Simulation summary

When CeBa₂NaSe₄ (P2/m, monoclinic) is calculated with r2SCAN+rVV10, the mean electron mass is 0.59 m_e.
When AuFrH₂ (R-3m, rhombohedral) is calculated with r2SCAN+rVV10, the mean electron mass is 0.38 m_e.
We ran r2SCAN+U on FeCrF6 (R-3) and found that its mean electron mass is 4.60 m_e.
We ran r²SCAN on CoCuGeS₄ (Imma, orthorhombic) and found that its mean electron mass is 0.46 m_e.
We ran r2SCAN+rVV10 on CuKBr₂ (Cmcm, orthorhombic) and found that its mean electron mass is 0.33 m_e.
We ran r2SCAN+U on Ti₃Co₃Te₂O₁₆ (Cm, monoclinic) and found that its mean electron mass is 3.60 m_e.
When PbBrCl (Pnma, orthorhombic) is calculated with r2SCAN+rVV10, the mean electron mass is 0.59 m_e.
We ran r2SCAN+U+rVV10 on VCl₂F₂ (P2/c, monoclinic) and found that its mean electron mass is 5.00 m_e.
We ran r2SCAN+U on Pd₃CoNa₄O₈ (C2/m, monoclinic) and found that its mean electron mass is 0.92 m_e.
When Hf₂ON₂ (Cc, monoclinic) is calculated with r²SCAN, the mean electron mass is 1.30 m_e.
We ran r²SCAN on FrKHfO3 (Cmcm) and found that its mean electron mass is 0.40 m_e.
When Dy₃NdS₆ (P2₁/m, monoclinic) is calculated with r²SCAN, the mean electron mass is 0.73 m_e.
When SnCrLaO₆ (P-31c, trigonal) is calculated with r2SCAN+U, the mean electron mass is 4.10 m_e.
We ran r2SCAN+rVV10 on K2Cr2AsSe6 (C2/m) and found that its mean electron mass is 2.80 m_e.
When Bi₂TlK₃S₆ (C2/m, monoclinic) is calculated with r2SCAN+rVV10, the mean electron mass is 0.93 m_e.
We ran r2SCAN+rVV10 on HoGdCs₂Se₄ (P-3m1, trigonal) and found that its mean electron mass is 0.55 m_e.
When Pd₃K₈H₈ (C2/m, monoclinic) is calculated with r²SCAN, the mean electron mass is 0.56 m_e.
We ran r²SCAN on Ni₂RaS₄ (P2₁/m, monoclinic) and found that its mean electron mass is 1.40 m_e.
When gunningite (ZnSO₄·H₂O) is calculated with r²SCAN, the mean electron mass is 0.51 m_e.
We ran r2SCAN+rVV10 on C12H10O2PbS2 (P21/c) and found that its mean electron mass is 0.72 m_e.
When Al₂CuKCl₈ (R-3, rhombohedral) is calculated with r2SCAN+rVV10, the mean electron mass is 0.45 m_e.
When Mn₃TlCs₄Br₁₂ (Im-3m, cubic) is calculated with r2SCAN+U+rVV10, the mean electron mass is 0.29 m_e.
When HfCu₂Se₃ (P2₁/m, monoclinic) is calculated with r2SCAN+rVV10, the mean electron mass is 0.58 m_e.
When CuAgF₆ (P312, trigonal) is calculated with r²SCAN, the mean electron mass is 2.40 m_e.
When Ga₄HgAs₄Se (R3m, rhombohedral) is calculated with r2SCAN+rVV10, the mean electron mass is 0.05 m_e.
When PdTl₃F₆ (I4/m, tetragonal) is calculated with r²SCAN, the mean electron mass is 4.50 m_e.
We ran r2SCAN+rVV10 on PaAg₂Rb₂Te₄ (C2/m, monoclinic) and found that its mean electron mass is 6.20 m_e.
When VB₄O₇ (Cmcm, orthorhombic) is calculated with r2SCAN+U, the mean electron mass is 12.00 m_e.
We ran r²SCAN on BaCuO2(O2) (P-1) and found that its mean electron mass is 5.30 m_e.
When ordered Y₂Se₂.₅S₀.₅ (C2/m, monoclinic) is calculated with r2SCAN+rVV10, the mean electron mass is 0.41 m_e.
We ran r²SCAN on IrPSe (P2₁3, cubic) and found that its mean electron mass is 0.68 m_e.
We ran r²SCAN on Ti3W(PO4)6 (R3) and found that its mean electron mass is 18.00 m_e.